{"compound": "LiBa2AgP2", "space_group": "P-6m2, hexagonal", "system": "Pd at the Li position, 1-in-4 replacement", "method": "DFT (PBEsol)", "substitution energy [eV]": 0.30}
{"compound": "(10-10) KCoCl3 surface", "space_group": "P6_3/mmc, hexagonal", "system": "11.8-Å-thick slab", "method": "HSE06 hybrid DFT", "computed band gap [eV]": 4.09}
{"compound": "alpha-Ga2O3", "space_group": "R-3c", "system": "(11-20) surface, 10.0 Å film", "lab value": "bulk Ga2O3 (α (corundum), R-3c): smallest direct gap 5.3 eV", "method": "HISS", "computed smallest direct gap [eV]": 4.337}
{"compound": "Sn3GeSSe7", "space_group": "Cm, monoclinic", "system": "free-standing 2D crystal, 2-layer slab", "method": "rVV10", "remark": "doubtful: the gap is so narrow that the bands may be inverted", "hole mass (harmonic mean over directions) [m_e]": 0.313}
{"compound": "Ti4GaAlN2", "space_group": "P-6m2", "system": "neutral Al vacancy, 32-atom cell, from the pure elements", "method": "DFT (PBEsol)", "formation energy [eV]": 3.24}
{"compound": "Cs2AsTe3", "space_group": "P2_1/c, monoclinic", "system": "neutral Cs self-interstitial, 24-atom host supercell, chemical potentials taken from the elemental phases", "method": "vdW-DF3-opt1", "remark": "doubtful: it includes the strain energy of another functional's geometry", "formation energy [eV]": -0.84}
{"compound": "Sc4RuCo3", "space_group": "P4/mmm", "system": "Lu substituting for Sc (next to 8 Co), 1 in 16", "method": "MACE-MPA-0 (machine-learned potential)", "substitution energy [eV]": 0.24}
{"compound": "FrRb2TaTe4", "space_group": "I-42m", "method": "HISS", "computed band gap [eV]": 2.32}
{"compound": "Cd6Se5Te", "space_group": "Pm, monoclinic", "method": "r2SCAN meta-GGA", "lattice constant a [Å]": 7.599, "lattice constant b [Å]": 4.393, "lattice constant c [Å]": 10.75}
{"compound": "RhTe6Br3", "space_group": "R-3c, rhombohedral", "system": "I at the Br position, 1-in-12 replacement", "method": "r2SCAN+rVV10", "computed widest gap near the Fermi level [eV]": 1.293, "computed gap between filled and empty levels [eV]": 1.293}
{"compound": "(100) HfTi2N2 surface", "space_group": "Immm, orthorhombic", "system": "9.3-Å-thick slab", "method": "DFT-LDA", "remark": "doubtful: it includes the strain energy of another functional's geometry", "surface energy [J/m²]": 3.40}
{"compound": "SrSn5", "space_group": "Immm, orthorhombic", "method": "DFT (PBEsol)", "formation energy [eV per atom]": -0.32}
{"compound": "(110) Sc4PS4 surface", "space_group": "I4/m, tetragonal", "system": "17.3-Å-thick slab", "method": "DFT-LDA", "remark": "doubtful: it includes the strain energy of another functional's geometry", "surface energy [J/m²]": 1.31}
{"compound": "(11-20) CrAlF6 surface", "space_group": "R-3, rhombohedral", "system": "7.4-Å-thick slab", "method": "r2SCAN+rVV10", "remark": "doubtful: it includes the strain energy of another functional's geometry", "surface energy [J/m²]": 1.18}
{"compound": "YScN2", "space_group": "I41/amd", "system": "(001) surface, 7.0 Å film", "method": "HSE06 hybrid DFT", "electron affinity [eV]": 2.41}
{"compound": "ScZr4Zn5", "space_group": "P4/mmm, tetragonal", "system": "neutral Zn vacancy defect (site 3 of 3), 40-atom host supercell, chemical potentials taken from the elemental phases", "method": "PET-OMat-S (machine-learned potential)", "formation energy [eV]": 1.57}
{"compound": "ordered TaW0.75Mo0.25", "space_group": "Pmmm, orthorhombic", "system": "Hf at the Ta position (next to 4 Mo and 4 W), 1-in-16 replacement", "method": "r2SCAN meta-GGA", "substitution energy [eV]": 0.68}
{"compound": "CrAu5", "space_group": "Cmmm, orthorhombic", "system": "Mo at the Cr position, 1-in-4 replacement", "method": "DFT (PBEsol)", "remark": "doubtful: it relaxed to a cell whose proportions differ from the given one's by over 8%", "density of states within about 0.4 eV of the Fermi level [states/eV per atom]": 0.514, "spin polarisation near the Fermi level [%]": -0.56, "net spin moment of the cell [μB]": 1.31, "largest spin moment on one atom [μB]": 3.713}
{"compound": "SrCoO6At", "space_group": "P312, trigonal", "system": "neutral H interstitial, cell size N_atoms = 27", "method": "r2SCAN meta-GGA", "largest shift of a host atom [Å]": 0.041}
{"compound": "(110) Mg4Ag5Bi surface", "space_group": "P4/mmm, tetragonal", "system": "9.5-Å-thick slab", "method": "HSE06 hybrid DFT", "density of states within about 0.2 eV of the Fermi level [states/eV per atom]": 0.280}
{"compound": "Nb3VTe8", "space_group": "R-3m, rhombohedral", "system": "free-standing 2D crystal, 3-layer slab", "method": "DFT-LDA", "remark": "not the ground state", "net magnetic moment [μB per atom]": 0.12}
{"compound": "Cd2ZnSeTe2", "space_group": "I-4m2", "system": "(100) surface, 4.4 Å film", "method": "DFT (PBEsol)", "computed band gap [eV]": 1.78}
{"compound": "YSO", "space_group": "Cmce, orthorhombic", "system": "neutral Cu interstitial, cell size N_atoms = 36", "method": "r2SCAN meta-GGA", "largest shift of a host atom [Å]": 0.317}
{"compound": "Fe4Al3Ge", "space_group": "P4/mmm, tetragonal", "system": "Pb at the Al position (site 2 of 2), 1-in-12 replacement", "method": "MACE-MPA-0 (machine-learned potential)", "substitution energy [eV]": 3.38}
{"compound": "GeSiC3", "space_group": "Cm, monoclinic", "system": "neutral Ge on the Si site, cell size N_atoms = 50", "method": "GFN1-xTB (tight binding)", "density of states within about 0.4 eV of the Fermi level [states/eV per atom]": 0.072}
{"compound": "Ga4AlAs3Sb2", "space_group": "R3m", "method": "PET-OMat-S (machine-learned potential)", "shear modulus (Hill average) [GPa]": 32.01, "Young's modulus (Hill average) [GPa]": 79.62, "elastic constant C11 [GPa]": 97.26, "elastic constant C12 [GPa]": 30.91, "elastic constant C13 [GPa]": 24.99, "elastic constant C33 [GPa]": 109.7}
{"compound": "scheelite-type YVO4", "system": "In at the Y position, 1-in-4 replacement", "lab value": "undoped YVO4 (I41/amd): optical gap 4.0 eV (approximate absorption edge)", "method": "DD-RSH-CAM", "computed widest gap near the Fermi level [eV]": 5.524, "computed gap between filled and empty levels [eV]": 5.524}
{"compound": "CaPtSb", "space_group": "Pnma, orthorhombic", "system": "Bi at the Sb position, 1-in-8 replacement", "method": "v2-sregTM", "density of states within about 0.4 eV of the Fermi level [states/eV per atom]": 0.387}
{"compound": "TiTa2Nb5", "space_group": "I4/mmm", "method": "r2SCAN+SOC", "density of states within about 0.4 eV of the Fermi level [states/eV per atom]": 1.464}
{"compound": "Ga2Te5", "space_group": "I4/m", "system": "Ir substituting for Te (3-fold site), 1 in 20", "method": "PET-OMat-S (machine-learned potential)", "substitution energy [eV]": 2.35}
{"compound": "Nb3V2N5", "space_group": "P-6m2, hexagonal", "system": "neutral Nb vacancy defect (site 1 of 2), 40-atom host supercell, chemical potentials taken from the elemental phases", "method": "PET-OMat-S (machine-learned potential)", "formation energy [eV]": 3.12}
{"compound": "(100) La3AlO surface", "space_group": "Cmcm, orthorhombic", "system": "3.8-Å-thick slab", "method": "HSE06 hybrid DFT", "remark": "doubtful: it includes the strain energy of another functional's geometry", "surface energy [J/m²]": 0.71}